Simulation summary

When one impact of a neutral 25 eV Ar atom on Si0.5Ge0.5(100)-(2×1):Cl surface with one Cl bonded to each dimer atom (incident along the normal, on a line that passes 1.58 Å from Cl 1.9 Å above the top and 1.82 Å from Si 2.5 Å below the top, slab at 0 K) is calculated with r2SCAN molecular dynamics (remark: not checked against measurements; one trajectory, not a mean), the exit angle of the reflected Ar (from the normal) is 29 degrees and the scattering angle of the reflected Ar (from its incident direction) is 151 degrees.

We ran PBEsol ΔSCF on r2SCAN+rVV10 geometries on a Si atom (bonded to 3 Cl and Si) of intact adsorbed Si2Cl6 on Ru(0001) surface with a 1/4 ML p(2×2) oxygen adlayer in hcp hollow sites (coverage 0.99 per nm²) (remark: not checked against measurements; at best metastable, as a reacted form is lower) and found that its core-level Si 2p3/2 binding-energy shift (relative to Si bonded to 3 Cl and Si in gaseous Si2Cl6, after adding the adsorbate-free surface's work function) is -2.21 eV.

We ran GGA-PBEsol on the silicon monovacancy on the mixed silicon–tantalum termination of CuAl2-type Ta2Si(110) (ideal cut, lowest-energy termination) (remark: the same calculation in r2SCAN missed its lab check on pure metals' adatoms; its lowest form is Ta vacancy plus Ta on Si's site; this ideal face wouldn't be stable in equilibrium) and found that its migration barrier (along [001]) is 0.81 eV, its activation energy of diffusion, formation plus migration (along [001], stoichiometric crystal at 300 °C) is 2.14 eV, its migration barrier counted from the lowest metastable state on its path (along [001]) is 0.68 eV, its migration barrier (across [001]) is 2.01 eV, its activation energy of diffusion, formation plus migration (across [001], stoichiometric crystal at 300 °C) is 3.33 eV and its migration barrier counted from the lowest metastable state on its path (across [001]) is 1.87 eV.

When a free pair of neutral neon and hafnium atoms (lowest electronic state found, classical scattering by the repulsive part of the potential, by centre-of-mass energy) is calculated with scalar-relativistic Hartree-Fock (remark: not checked against measurements), the momentum-transfer cross section (at 100 eV) is 3.30 Å², the momentum-transfer cross section (at 300 eV) is 1.94 Å², the momentum-transfer cross section (at 1000 eV) is 1.02 Å² and the momentum-transfer cross section (at 3000 eV) is 0.504 Å².

We ran RPBE//rev-vdW-DF2 on the elementary step *CH3CH2CH2 → *CH3CH2CH + *H on the Si/Ti-terminated (131) facet of TiSi2 (C54 structure, a < b < c) and found that its activation barrier from the adsorbed reactant is 0.85 eV.

When the decomposition of adsorbed Ta((CH3)3CNH2)(NH2) to adsorbed Ta(NH2) and (CH3)3CNH2 on the nitrogen-terminated (10-11) surface of ε-TaN is calculated with harmonic transition-state theory on optB88-vdW//rev-vdW-DF2 (remark: the same calculation in rev-vdW-DF2 missed its lab check on barriers), the log10 of the forward rate constant in s⁻¹ (200 °C) is 1.2, the log10 of the forward rate constant in s⁻¹ (300 °C) is 3.3, the log10 of the forward rate constant in s⁻¹ (400 °C) is 4.8 and the log10 of the backward rate constant in s⁻¹ (300 °C, per site at unit coverages) is 1.2.

When a Zn atom (neighbours O at 1.98, 2.01 and 2.02 Å; H at 1.69 Å; nearest metal Zn at 2.79 Å; 1.68 Å from the defect) at an O vacancy holding one H (charge -1; as H on metal; the missing O was bonded to 4 Zn; nearest metals Zn at 1.8 Å, Zn at 1.9 Å, Zn at 2.1 Å, Zn at 2.7 Å and Zn at 3.1 Å) in non-crystalline In-Zn oxide of metal composition In:Zn = 1:5 is calculated with r²SCAN (remark: not checked against measurements; a learned potential made the glass; it may ionize in a larger cell; metals trap two of the electrons, and in HSE06 such forms are almost never as stable as charge +1; without the cell's charged background, about 0.2 eV higher per unit of positive charge; with the core hole its sign may differ), the initial-state Zn 1s binding-energy shift (relative to its element's mean in the defect-free film) is 1.04 eV and the initial-state Zn 1s binding-energy shift (relative to the same atom without the defect) is 0.71 eV.

When the transition state for diffusion of C into the Al/Ni-terminated NiAl(110) surface (1.4 C atoms/nm², between its most stable site on the surface and that up to 2.15 Å deep) is calculated with rev-vdW-DF2, the height of C above the clean surface's top atoms is -0.46 Å, the distance from C to the nearest Ni is 1.86 Å, the distance from C to the nearest Al is 1.95 Å and the Bader charge of C is -1.71 e.

When a single O2 molecule in an interstitial position in low-density (5.53 g/cm³) amorphous InGaZnO4 (at a site beside a void where it rests at charge 0 as a triplet O2 molecule, with O bonded to no metal, and O bonded to no metal, Fermi level at the conduction band minimum, against O2 gas) is calculated with HSE (remark: a learned potential made the glass; not checked against measurements, and a related check on crystals missed; without dispersion; one site in one model; includes a lasting rearrangement of the glass), the formation energy (charge -2) is -0.33 eV.

When a free-standing (001) film of 6 cation layers cut from polar orthorhombic (Pca21) HfO2 (polar axis c, at -1.5% biaxial strain, with 1 × (OH⁻ added on the positive face and H⁺ added on the negative face) per 25 Å² cell) is calculated with HSE06 on r2SCAN+rVV10 geometries (remark: not checked against measurements), the surface energy (mean of both faces, relative to the equally strained crystal and free H2O at 0 K) is 1.3 J/m², the energy relative to the bulk monoclinic (P21/c) phase without strain and free H2O at 0 K is 438.7 meV per cation and the energy of the equally strained crystal that it was cut from relative to the bulk monoclinic (P21/c) phase without strain is 98.6 meV per cation.

We ran r2SCAN + T-matrix and Boltzmann transport on Si on Sn's site in rutile SnO2 (P42/mnm) (neutral, 1e20 defects/cm³, 300 K, relaxation-time approximation) (remark: this method missed its lab check) and found that its phonon frequency (below which 50% of the heat is carried) is 2.7 THz and its phonon mean free path (below which 50% of the heat is carried) is 88 nm.

We ran r2SCAN+rVV10//rev-vdW-DF2 on CO2 on CO-precovered Ir(111) (5.8 CO/nm²) (1.03 nm² cell) (remark: the same calculation in rev-vdW-DF2 missed its lab check on clean surfaces) and found that its adsorption energy (negative if bound) is -0.29 eV and its change in adsorption energy from the clean surface (positive if weaker) is -0.02 eV.

When the reaction Mo(NH2)I2* → Mo(HI)(NH)I* on Mo/N-terminated β-Mo2N(001) is calculated with harmonic transition-state theory on rev-vdW-DF2 (remark: this method missed its lab check on barriers; the program warned about an electronic state; the barrier may be far too high, as the path may not begin at the reactant's lowest pose; only an estimate, as no saddle converged), the log10 of the forward rate constant in s⁻¹ (200 °C) is -13.3, the log10 of the forward rate constant in s⁻¹ (300 °C) is -8.5, the log10 of the forward rate constant in s⁻¹ (400 °C) is -5.1 and the log10 of the backward rate constant in s⁻¹ (300 °C) is 7.9.

We ran scalar-relativistic CCSD(T) on an isolated neutral F–F atom pair (lowest electronic state found, classical scattering by the repulsive part of the potential, by centre-of-mass energy) (remark: not checked against measurements) and found that its momentum-transfer cross section (at 100 eV) is 1.42 Å².

We ran CCSD(T)//ωB97X-D3(BJ) on the Fe + CO dissociation channel of the isolated Fe(CO) molecule (remark: not checked against measurements; a ground state's spin is unsure; the neutral has a lower form) and found that its bond dissociation energy at 0 K is 0.08 eV.

When LaNi2In intermetallic (Pmma, no. 51) (r2SCAN structure, axes b < a < c) is calculated with r2SCAN + spin-orbit coupling, the ballistic conductance per area (across the (111) plane) is 0.431 ×10¹⁵ S/m².

We ran r2SCAN+rVV10 on a 3-atom Sn cluster on the bare, p(2×2)-reconstructed Si(100) surface with buckled dimers (lowest heaped or upright form) and found that its shortest Sn-Sn distance within the cluster is 2.81 Å, its shortest distance to a surface Si atom is 2.59 Å, its net Bader charge on the cluster is 0.40 e, its net Hirshfeld spin moment on the cluster is 0.0 μB and its adhesion energy against the free cluster frozen in this shape (positive if bound) is 3.72 eV.

We ran HSE06 (partly with r2SCAN force constants) + T-matrix and Boltzmann transport on a silicon interstitial defect (Si_i) in C (carbon) (Fd-3m, no. 227) (charge -1, 1 unpaired electron, no free-carrier scattering, 1e20 defects/cm³) (remark: the same calculation in r2SCAN missed its lab check on dopants that give free carriers; leaves out scattering by the defect's spin or reorientation; from a small supercell, whose images affect the defect strongly) and found that its lattice thermal conductivity at 300 K (free paths limited by boundaries to 20 nm) is 58.7 W/(m K), its lattice thermal conductivity at 300 K (free paths limited by boundaries to 100 nm) is 146 W/(m K) and its lattice thermal conductivity at 300 K (free paths limited by boundaries to 1000 nm) is 277 W/(m K).

We ran ωB97M-V/SMD//B3LYP-D4 on the aqueous cleavage of the Hf-O bond of Hf(OH)3-OHf(OH)3 (a cluster model of HfO2) by acetic acid (3 further explicit waters, etchant at 1 mol/L, a path on which the metal first binds the new group) (remark: this method missed its lab check; the change with temperature is unreliable; the metal has fewer neighbors than in many solids, so may react far more easily than its film; the metal may hold too few waters; ωB97M-V's barriers on metals are below measured ones; forms with a further bridge, which can be much lower, were left out) and found that its Gibbs energy barrier at 80 °C (largest rise from the reactants or any minimum reached first) is 56.9 kJ/mol and its log10 of the Eyring rate per bond in s⁻¹ (80 °C, 1 mol/L of etchant) is 4.4.

When substitutional Al on the Ti site in the TiN(001)/m-HfO2(010)/TiN(001) MIM stack, O-rich by 3.7 per nm² (in the electrode's outer plane at interface 1, at a site bonded to 5 N + 1 O, 9.4×10¹³ per cm²) is calculated with GGA-PBEsol (remark: one site in one model; only its sign was checked against measurements), the shift of the electron barrier (positive if the effective work function rises) is 0.00 eV.

When the gas-phase reaction Hf(NHtBu)(NMe2)3 → Hf(NH2)(NMe2)3 + Me2C=CH2 is calculated with CCSD(T)//PBE0-D3(BJ) (remark: not checked against measurements), the activation enthalpy at 298 K (one step) is 292.2 kJ/mol.

When a free-standing (11-20) film of 6 cation layers cut from α (corundum, R-3c) Al2O3 (indexed on a 4.8 × 4.8 × 13.0 Å cell, bare) is calculated with r2SCAN+rVV10 (remark: not checked against measurements; the k-mesh can miss a band edge), the electron affinity (from the bulk band edge, mean of both faces) is 1.64 eV.

We ran RPBE on substitutional P on the Co sublattice at the Σ5 (310)/[001] STGB in fluorite CoSi2 (one solute atom per 0.89 nm²) (remark: not checked against measurements; the host has moments that may be an artifact; the fracture surfaces are metastable) and found that its Rice-Wang change in the work of separation per solute atom (negative if embrittling) (solute left where the cleavage finds it) is -1.49 eV.

We ran GGA-PBEsol on Hf0.5Zr0.5O2 (polar orthorhombic Pca2₁) doped with Ca on 3.12% of the cation sublattice and charge-balanced by vacancies on 1.56% of O sites ((001) film at -3% biaxial strain, one quasi-random Zr16Hf15CaO63 cell, single domain, axis 1 the long one and 3 along the polarization as counted from fluorite) (remark: not checked against measurements; functionals disagree widely) and found that its piezoelectric constant d33,f of a clamped film (along its normal) is -0.93 pm/V.